Calculated properties

r²SCAN+rVV10 run on Bi2O2S in Pnnm finished: density = 9.09 g/cm³, energy above competing phases = -45 meV/atom, cohesive energy = 3.89 eV/atom
r²SCAN+rVV10 run on Ti4Ag7Zn2Ga3 in P4/mmm finished: formation energy = -0.24 eV/atom
HSE06+D3 run on Sn(NH3)F2 in Cm finished: calculated least direct gap = 4.68 eV, density = 3.17 g/cm³, energy above competing phases = 34 meV/atom
Boltzmann equation in PET-MAD, on a structure that the potential relaxed and DFT didn't run on K4CuAuP2 in C2/m, temperature: 300 finished: share of the lattice thermal conductivity that is tunnelling between modes at 300 K by the Boltzmann equation in a learned potential = 15 %, share of the heat-carrying phonons' scattering that is by four-phonon collisions at 300 K by the Boltzmann equation in a learned potential = 17 %, free path beyond which half of the heat is carried at 300 K by the Boltzmann equation in a learned potential = 6.7 nm
r²SCAN run on MgFeAlH6 in F-43m finished: largest atomic moment = 0.55 μB, magnetisation = 0.17 T, size of the spin polarisation at Fermi level = 71 %, lead of parallel spins over the best other order = 48 meV per magnetic atom
r²SCAN run on BaLa4Ti4O15 in P-3c1, (01-16) surface finished: surface energy = 1.11 J/m2
r²SCAN run on Pd2ZnSb in Fm-3m finished: formation energy = -0.37 eV/atom
HSE run on CuSiPS in R3m finished: calculated band gap = 0.94 eV
r²SCAN run on AcZnSnH in P3m1 finished: electron mass in the lightest direction = 0.41 mₑ, electron mass in the heaviest direction = 0.50 mₑ, density-of-states mass of the electrons = 1.71 mₑ, electrons' distance to the next band at their edge = 2.51 eV, electrons' least distance to the next band, among the states near their edge = 1.09 eV, hole mass in the lightest direction = 0.11 mₑ
r²SCAN+rVV10 run on NaAl5Ge in Cmcm finished: net magnetic moment = 0.00 μB/atom
r²SCAN+rVV10 run on Sb(NH2)Se in Immm finished: formation energy = -0.19 eV/atom
PET-OMAD, Reuss's bound at 300 K (on a structure that the potential relaxed and DFT didn't) run on Hf2BN in R-3m finished: Reuss bulk modulus at 300 K by a learned potential = 200 GPa
GGA-PBEsol run on CsThS2 in R-3m finished: formation energy = -1.70 eV/atom
r²SCAN+rVV10 run on Si7PH7 in Pm finished: hole mass in the heaviest direction = 22.71 mₑ, holes' distance to the next band at their edge = 0.20 eV, electrons' least distance to the next band, among the states near their edge = 0.62 eV, holes' least distance to the next band, among the states near their edge = 0.13 eV, distance from the electrons' edge to the other spin's = 0.00 eV, distance from the holes' edge to the other spin's = 0.00 eV
r²SCAN run on D022 HfGa3 in I4/mmm finished: logarithmic mean energy of the phonons that couple = 14.3 meV, product of λ and the phonons' mean square energy in r2SCAN = 81 meV²
r²SCAN run on Na2CaTiS4 in P2 finished: calculated band gap = 1.39 eV
HSE run on SrTlSb in Pnma finished: calculated band gap = 0.00 eV
GGA-PBEsol run on Mg4Hf3TiRh8 in Pm-3m finished: density = 10.21 g/cm³, states at Fermi level = 0.21 per eV per atom
r²SCAN+rVV10 run on RbZnPO4 in P21 finished: net magnetic moment = 0.00 μB/atom
r²SCAN+rVV10 run on CaSnS2 in P4/nmm finished: density = 3.90 g/cm³, cohesive energy = 4.40 eV/atom
r²SCAN run on LiCuTi2O3 in P4/mmm finished: net magnetic moment = 0.00 μB/atom
r²SCAN+rVV10 run on KN3 in R-3m finished: static dielectric constant = 4.0; vs experiment: KN3 (I4/mcm): static permittivity 6.9
r²SCAN run on ThGe2O6 in R32 finished: formation energy = -2.36 eV/atom
DD-r²SCANH with spin-orbit coupling run on KBaNbO4 in Pnma finished: excess of the least direct gap over the band gap by DD-r2SCANH = 0.00 eV